Simulation summary

1. IrPt3Si4 (Pm), neutral Si vacancy (site 4 of 4), 32-atom cell, from the pure elements: PBE formation enthalpy 1.7 eV
2. yttrium monoaluminate (R-3c, no. 167), N substitutional on O (N_O), 16.7% N: TPSS total magnetization of the cell 1 Bohr magnetons, largest atomic spin magnetic moment 0.497 Bohr magnetons
3. beta-trisilicon tetranitride (P63/m, no. 176), (0001) slab, 5.9 Å film: LDA (remark: doubtful: it includes the strain energy of another functional's geometry) γ_surf 2.9 J/m^2 [experimental value: Si3N4 (phase not stated): mean surface energy = 1.8 J/m² (clean powder surface)]
4. SnGeSi2O8 (C2, no. 5): TPSS calculated bandgap 3.7 eV
5. W4Mo (R-3m), (0001) surface, 4.5 Å film: r2SCAN workfunction 4.0 eV
6. LiMn2Se4 (I41/amd, no. 141): PBE lattice parameter along the a axis 7.478 angstrom, lattice parameter c 10.58 angstrom
7. wulfenite (lead(II) molybdate): PET-OMat-S (machine-learned potential) highest Γ-point phonon frequency of the simulation cell 805.2 1/cm
8. TiP-type zirconium monoarsenide (P63/mmc, no. 194), (11-20) slab, 3.8 Å film: r2SCAN workfunction 4.6 eV